DFT results

Within rigid-ion Morse (force field), Zn2SnSiO6 (R3, rhombohedral) is found to have a bulk modulus of 159 GPa.
Within PET-OMAD-S+D3(BJ) (machine-learned potential), Y2ScGaN4 (Cm, monoclinic) (remark: doubtful: the cell is unstable against strain in DFT) is found to have a bulk modulus of 171 GPa.